First-principles data

| compound | system | method | remark | Fermi-contact hyperfine coupling a for silicon-29 [MHz] | ²⁹Si anisotropic hyperfine parameter b (with A∥ = a + 2b) [MHz] |
|---|---|---|---|---|---|
| zircon-type ZrSiO4 | complex formed by a N dopant on an O site and an O vacancy, charge +2, spin 1/2, about Cs symmetry, nucleus: Si with 3 O at 1.63 Å and 1 N at 1.77 Å, 1.77 Å from the atom with the most spin | DD-PBE0 on HSE06 geometries | the isotropic part lacks core polarization | 31.6 | 0.95 |